In4As3P (space group P-43m), interstitial K by r2SCAN+rVV10 (remark: may include the filling of a band) => E_bind (single K interstitial) -1.40 eV, voltage for inserting one potassium atom -1.40 V